1. α-cristobalite SiO2(101) with 2.4 OSiMe3 and 2.4 OH per nm², reaction O-H* + InMe3 → O-InMe2* + CH4 (first ligand exchange), 1.63 nm² cell: transition-state theory on HSE06-D3(BJ)//r2SCAN+rVV10 with a ωB97M-V cluster correction (remark: r2SCAN+rVV10 missed its lab check on barriers) log10 of the rate of crossing the barrier in s⁻¹ (from the gas at 1 Torr, per free site, 100 °C) -2.7, log10 of the rate of crossing the barrier in s⁻¹ (from the gas at 1 Torr, per free site, 200 °C) -2.3, log10 of the rate of crossing the barrier in s⁻¹ (from the gas at 1 Torr, per free site, 300 °C) -2.0, log10 of the rate of crossing the barrier in s⁻¹ (from the gas at 1 Torr, per free site, 400 °C) -1.8, log10 of the rate constant of crossing the barrier in s⁻¹ (from the adsorbed state, 100 °C) 1.8, log10 of the rate constant of crossing the barrier in s⁻¹ (from the adsorbed state, 200 °C) 4.0
2. Ge(100)-(2×1), with one H on each dimer atom, etch step (*Ge)2(*GeH)Ge(OCH3) + HF(g) → (*Ge)2GeF(OCH3) + *GeH2 (HF breaking the Ge-Ge dimer bond), 1.28 nm² cell: transition-state theory on r2SCAN+rVV10 (remark: this method missed its lab check on barriers) log10 of the rate of crossing the barrier in s⁻¹ (from the gas at 1 Torr, per free site, 25 °C) -11.8, log10 of the rate of crossing the barrier in s⁻¹ (from the gas at 1 Torr, per free site, 250 °C) -5.3, log10 of the rate of crossing the barrier in s⁻¹ (from the gas at 1 Torr, per free site, 600 °C) -1.7, log10 of the rate constant of crossing the barrier in s⁻¹ (from the adsorbed state, 25 °C) -11.6, log10 of the rate constant of crossing the barrier in s⁻¹ (from the adsorbed state, 250 °C) -1.0, log10 of the rate constant of crossing the barrier in s⁻¹ (from the adsorbed state, 600 °C) 4.7
3. Si0.5Ge0.5(100)-(2×1), with one Cl on each dimer atom, etch step H(g) → H (on its neighbour Si), with the surface's Si-Si parted (the first reaction of H• near the Si-Si back bond of (*GeCl)(*Si)2SiCl), near the site: one Si atom starts bonded to Si at 2.36, Si at 2.36, Si at 2.39, Ge at 2.41 Å, 1.22 nm² cell: transition-state theory on r2SCAN+rVV10 (remark: this method missed its lab check on barriers; another bond may react more easily; one random arrangement of the alloy; semilocal DFT tends to lower or remove radicals' barriers; the saddle may be that of another motion) log10 of the rate of crossing the barrier in s⁻¹ (from the gas at 1 Torr, per free site, 250 °C) 5.6, log10 of the rate of crossing the barrier in s⁻¹ (from the gas at 1 Torr, per free site, 600 °C) 5.5
4. β-Si3N4(0001) with 6.0 NH2 and 6.0 NH per nm², reaction N-SiH(NH2)2* + NH3 → N-Si(NH2)3* + H2 (co-reactant's ligand exchange; following N-H* + SiH2Cl2 → N-SiH2Cl* + HCl and then N-SiH2Cl* + NH3 → N-SiH2(NH2)* + HCl and then N-SiH2(NH2)* + NH3 → N-SiH(NH2)2* + H2; the grafted Si is bonded to one NH of the surface), 1.50 nm² cell: transition-state theory on rev-vdW-DF2//r2SCAN+rVV10 (remark: r2SCAN+rVV10 missed its lab check on barriers; a higher saddle may lie on the way) log10 of the rate of crossing the barrier in s⁻¹ (from the gas at 1 Torr, per free site, 100 °C) -14.9, log10 of the rate of crossing the barrier in s⁻¹ (from the gas at 1 Torr, per free site, 200 °C) -11.4, log10 of the rate of crossing the barrier in s⁻¹ (from the gas at 1 Torr, per free site, 300 °C) -9.1, log10 of the rate of crossing the barrier in s⁻¹ (from the gas at 1 Torr, per free site, 400 °C) -7.4, log10 of the rate constant of crossing the barrier in s⁻¹ (from the adsorbed state, 100 °C) -9.4, log10 of the rate constant of crossing the barrier in s⁻¹ (from the adsorbed state, 200 °C) -5.1
5. (0001) LaF3, ligand transfer F* + SnCl4 → Cl* + SnFCl3, which hands Cl to a top La atom (originally bonded to 9 F), 1.33 nm² cell: transition-state theory on ωB97M-V//r2SCAN+rVV10 (remark: r2SCAN+rVV10 missed its lab check on barriers; a lower path may exist; the products lie above the transition state) log10 of the rate of crossing the barrier in s⁻¹ (from the gas at 1 Torr, per free site, 250 °C) 1.7, log10 of the rate of crossing the barrier in s⁻¹ (from the gas at 1 Torr, per free site, 350 °C) 1.5, log10 of the rate constant of crossing the barrier in s⁻¹ (from the adsorbed state, 150 °C) 0.2, log10 of the rate constant of crossing the barrier in s⁻¹ (from the adsorbed state, 250 °C) 2.5, log10 of the rate constant of crossing the barrier in s⁻¹ (from the adsorbed state, 350 °C) 4.0
6. hydroxylated bixbyite In2O3(111) with 3.4×10¹⁴ cm⁻² bridging OH groups, reaction O-ZnMe* + H2O → O-Zn(OH)* + CH4 (co-reactant's ligand exchange; following O-H* + ZnMe2 → O-ZnMe* + CH4; the grafted Zn is bonded to one O and one OH of the surface), 1.78 nm² cell: transition-state theory on ωB97M-V//r2SCAN+rVV10 (remark: r2SCAN+rVV10 missed its lab check on barriers) log10 of the rate of crossing the barrier in s⁻¹ (from the gas at 1 Torr, per free site, 200 °C) -2.7, log10 of the rate of crossing the barrier in s⁻¹ (from the gas at 1 Torr, per free site, 300 °C) -2.0, log10 of the rate of crossing the barrier in s⁻¹ (from the gas at 1 Torr, per free site, 400 °C) -1.4, log10 of the rate constant of crossing the barrier in s⁻¹ (from the adsorbed state, 100 °C) -5.7, log10 of the rate constant of crossing the barrier in s⁻¹ (from the adsorbed state, 200 °C) -1.8, log10 of the rate constant of crossing the barrier in s⁻¹ (from the adsorbed state, 300 °C) 0.7
7. (111) face of silicon capped with hydrogen atoms, reaction SiH3CH3(g) + H* → SiH2CH3* + H2(g) (exchange with a surface group; the two bonds swap partners) at a surface Si atom, 1.15 nm² cell: transition-state theory on HSE06-D3(BJ)//r2SCAN+rVV10 (remark: not checked against measurements) log10 of the rate of crossing the barrier in s⁻¹ (from the gas at 1 Torr, per free site, 400 °C) -13.3, log10 of the rate of crossing the barrier in s⁻¹ (from the gas at 1 Torr, per free site, 600 °C) -9.6, log10 of the rate of crossing the barrier in s⁻¹ (from the gas at 1 Torr, per free site, 800 °C) -7.2, log10 of the rate of crossing the barrier in s⁻¹ (from the gas at 1 Torr, per free site, 1000 °C) -5.5, log10 of the rate constant of crossing the barrier in s⁻¹ (from the adsorbed state, 400 °C) -5.3, log10 of the rate constant of crossing the barrier in s⁻¹ (from the adsorbed state, 600 °C) -1.3
8. clean InAs(001)-β2(2×4), reaction GaCl3(g) → GaCl2* + Cl* (dissociative adsorption) at the two atoms of one dimer (bare As and bare As), the dimer is a top one, 2.96 nm² cell: transition-state theory on HSE06-D3(BJ)//r2SCAN+rVV10 (remark: r2SCAN+rVV10 missed its lab check on barriers; a lower path may exist) log10 of the rate of crossing the barrier in s⁻¹ (from the gas at 1 Torr, per free site, 550 °C) 0.5, log10 of the rate of crossing the barrier in s⁻¹ (from the gas at 1 Torr, per free site, 700 °C) 0.7, log10 of the rate constant of crossing the barrier in s⁻¹ (from the adsorbed state, 400 °C) -2.2, log10 of the rate constant of crossing the barrier in s⁻¹ (from the adsorbed state, 550 °C) 0.6, log10 of the rate constant of crossing the barrier in s⁻¹ (from the adsorbed state, 700 °C) 2.6
9. clean (111)B surface of GaAs with 2×2 reconstruction, reaction Si2H6(g) → SiH3* + SiH3* (dissociative adsorption) at two atoms of one trimer (bare As and bare As), 1.66 nm² cell: transition-state theory on ωB97M-V//r2SCAN+rVV10 (remark: r2SCAN+rVV10 missed its lab check on barriers) log10 of the rate of crossing the barrier in s⁻¹ (from the gas at 1 Torr, per free site, 400 °C) -11.9, log10 of the rate of crossing the barrier in s⁻¹ (from the gas at 1 Torr, per free site, 550 °C) -9.2, log10 of the rate of crossing the barrier in s⁻¹ (from the gas at 1 Torr, per free site, 700 °C) -7.4, log10 of the rate constant of crossing the barrier in s⁻¹ (from the adsorbed state, 400 °C) -5.0, log10 of the rate constant of crossing the barrier in s⁻¹ (from the adsorbed state, 550 °C) -1.8, log10 of the rate constant of crossing the barrier in s⁻¹ (from the adsorbed state, 700 °C) 0.5
10. hydroxylated α-Al2O3(0001), with 15.3 bridging OH per nm², reaction O-TaCl4* + H2O → O-TaCl3(OH)* + HCl (co-reactant's ligand exchange; following O-H* + TaCl5 → O-TaCl4* + HCl; the grafted Ta is bonded to one O and two OH of the surface), 1.37 nm² cell: transition-state theory on rev-vdW-DF2//r2SCAN+rVV10 (remark: r2SCAN+rVV10 missed its lab check on barriers; a higher saddle may lie on the way; a lower path may exist) log10 of the rate of crossing the barrier in s⁻¹ (from the gas at 1 Torr, per free site, 100 °C) -1.8, log10 of the rate of crossing the barrier in s⁻¹ (from the gas at 1 Torr, per free site, 200 °C) -1.0, log10 of the rate of crossing the barrier in s⁻¹ (from the gas at 1 Torr, per free site, 300 °C) -0.5, log10 of the rate of crossing the barrier in s⁻¹ (from the gas at 1 Torr, per free site, 400 °C) -0.2, log10 of the rate constant of crossing the barrier in s⁻¹ (from the adsorbed state, 100 °C) -0.3, log10 of the rate constant of crossing the barrier in s⁻¹ (from the adsorbed state, 200 °C) 2.3
11. surface-fluorinated monoclinic ZrO2(-111) (F coverage: 18.0 atoms/nm²), ligand transfer F* + SiCl(CH3)3 → Cl* + SiF(CH3)3, which hands Cl to a top Zr atom (originally bonded to 5 F and 3 O), 1.33 nm² cell: transition-state theory on rev-vdW-DF2//r2SCAN+rVV10 (remark: r2SCAN+rVV10 missed its lab check on barriers; a lower path may exist; the products lie above the transition state; the starting site has a lower form; the surface is metastable, as it has a lower form) log10 of the rate of crossing the barrier in s⁻¹ (from the gas at 1 Torr, per free site, 150 °C) -7.8, log10 of the rate of crossing the barrier in s⁻¹ (from the gas at 1 Torr, per free site, 250 °C) -6.3, log10 of the rate of crossing the barrier in s⁻¹ (from the gas at 1 Torr, per free site, 350 °C) -5.3, log10 of the rate constant of crossing the barrier in s⁻¹ (from the adsorbed state, 150 °C) -1.2, log10 of the rate constant of crossing the barrier in s⁻¹ (from the adsorbed state, 250 °C) 1.2, log10 of the rate constant of crossing the barrier in s⁻¹ (from the adsorbed state, 350 °C) 2.8
12. amorphous InGaZnO4 with an areal OH density of 6.9 groups/nm², reaction O-Zr(C5H5)(NMe2)2* + H2O → O-Zr(C5H5)(NMe2)(OH)* + HNMe2 (co-reactant's ligand exchange; following O-H* + ZrCp(NMe2)3 → O-Zr(C5H5)(NMe2)2* + HNMe2; the grafted Zr is bonded to two O of the surface), 1.16 nm² cell: transition-state theory on HSE06-D3(BJ)//r2SCAN+rVV10 (remark: r2SCAN+rVV10 missed its lab check on barriers; a higher saddle may lie on the way; a lower path may exist; one patch of a glass that a learned potential made; the products lie above the transition state; the saddle may be that of another motion) log10 of the rate of crossing the barrier in s⁻¹ (from the gas at 1 Torr, per free site, 200 °C) 3.2, log10 of the rate of crossing the barrier in s⁻¹ (from the gas at 1 Torr, per free site, 300 °C) 3.1, log10 of the rate of crossing the barrier in s⁻¹ (from the gas at 1 Torr, per free site, 400 °C) 3.0, log10 of the rate constant of crossing the barrier in s⁻¹ (from the adsorbed state, 100 °C) 3.0, log10 of the rate constant of crossing the barrier in s⁻¹ (from the adsorbed state, 200 °C) 5.2, log10 of the rate constant of crossing the barrier in s⁻¹ (from the adsorbed state, 300 °C) 6.6
13. H-capped In0.5Ga0.5P(001)-2×2, reaction SiH4(g) + H* → SiH3* + H2(g) (exchange with a surface group; the molecule's H atom bonds to the surface group's H atom, and the rest of the molecule stays on the surface) at a surface P atom, one H on each dimer, 1.28 nm² cell: transition-state theory on rev-vdW-DF2//r2SCAN+rVV10 (remark: not checked against measurements; one random arrangement of the alloy) log10 of the rate of crossing the barrier in s⁻¹ (from the gas at 1 Torr, per free site, 400 °C) -4.3, log10 of the rate of crossing the barrier in s⁻¹ (from the gas at 1 Torr, per free site, 550 °C) -2.8, log10 of the rate of crossing the barrier in s⁻¹ (from the gas at 1 Torr, per free site, 700 °C) -1.8, log10 of the rate constant of crossing the barrier in s⁻¹ (from the adsorbed state, 400 °C) 2.8, log10 of the rate constant of crossing the barrier in s⁻¹ (from the adsorbed state, 550 °C) 4.5
14. bare InSb(110), reaction H2O(g) → OH* + H* (dissociative adsorption; OH goes to the In atom and H to the Sb atom) at two bonded surface atoms (bare In and bare Sb), 1.80 nm² cell: transition-state theory on RPBE//r2SCAN+rVV10 (remark: r2SCAN+rVV10 missed its lab check on barriers) log10 of the rate of crossing the barrier in s⁻¹ (from the gas at 1 Torr, per free site, 300 °C) -6.8, log10 of the rate of crossing the barrier in s⁻¹ (from the gas at 1 Torr, per free site, 400 °C) -5.4, log10 of the rate of crossing the barrier in s⁻¹ (from the gas at 1 Torr, per free site, 500 °C) -4.3, log10 of the rate constant of crossing the barrier in s⁻¹ (from the adsorbed state, 300 °C) 0.8, log10 of the rate constant of crossing the barrier in s⁻¹ (from the adsorbed state, 400 °C) 2.6, log10 of the rate constant of crossing the barrier in s⁻¹ (from the adsorbed state, 500 °C) 3.9
15. glassy HfF4, ligand transfer F* + SOCl2 → Cl* + SOFCl, which hands Cl to a top Hf atom (originally bonded to 6 F), 1.39 nm² cell: transition-state theory on HSE06-D3(BJ)//r2SCAN+rVV10 (remark: r2SCAN+rVV10 missed its lab check on barriers; a lower path may exist; one site of one small amorphous model; the barrier may be largely the molecule's release from another site; the products lie above the transition state) log10 of the rate of crossing the barrier in s⁻¹ (from the gas at 1 Torr, per free site, 150 °C) -1.0, log10 of the rate of crossing the barrier in s⁻¹ (from the gas at 1 Torr, per free site, 250 °C) -0.8, log10 of the rate of crossing the barrier in s⁻¹ (from the gas at 1 Torr, per free site, 350 °C) -0.6, log10 of the rate constant of crossing the barrier in s⁻¹ (from the adsorbed state, 150 °C) 0.5, log10 of the rate constant of crossing the barrier in s⁻¹ (from the adsorbed state, 250 °C) 2.8, log10 of the rate constant of crossing the barrier in s⁻¹ (from the adsorbed state, 350 °C) 4.3
16. H-covered InN(0001) surface, reaction GeH4(g) + H* → GeH3* + H2(g) (exchange with a surface group; the molecule's H atom bonds to the surface group's H atom, and the rest of the molecule stays on the surface) at a surface In atom, H on three top atoms in four, 1.30 nm² cell: transition-state theory on HSE06-D3(BJ)//r2SCAN+rVV10 (remark: not checked against measurements) log10 of the rate of crossing the barrier in s⁻¹ (from the gas at 1 Torr, per free site, 400 °C) 1.7, log10 of the rate of crossing the barrier in s⁻¹ (from the gas at 1 Torr, per free site, 550 °C) 2.0, log10 of the rate of crossing the barrier in s⁻¹ (from the gas at 1 Torr, per free site, 700 °C) 2.3, log10 of the rate constant of crossing the barrier in s⁻¹ (from the adsorbed state, 400 °C) 5.8, log10 of the rate constant of crossing the barrier in s⁻¹ (from the adsorbed state, 550 °C) 6.9, log10 of the rate constant of crossing the barrier in s⁻¹ (from the adsorbed state, 700 °C) 7.6